The (010) surface of Ti3SiO (space group Cmcm) (ending in half a plane of O over Ti) was studied in DFT-r2SCAN, where its displacement of surface oxygen atoms away from the middle of the slab equals -0.19 angstrom. the monoclinic ordered NiGe0.25Si0.75 (100) surface (space group P21/m) (top layer a half-occupied layer of Ni, then 2 Si) was studied in DFT-r2SCAN, where its displacement of surface nickel atoms away from the middle of the slab equals -0.15 angstrom. Within DFT-HSE06, a (100)-oriented surface of orthorhombic VO(SO4) (top layer O (out of O3S), then O, V, O2S (out of O3S), O, O and O3S, from the bulk band edges) is found to have an ionization energy of 10.35 eV. the cubic ZrRhBi (100) surface (space group F-43m) (top layer a half-occupied layer of Rh, then ZrBi) was studied in DFT-r2SCAN, where its displacement of surface rhodium atoms away from the middle of the slab equals -0.38 angstrom.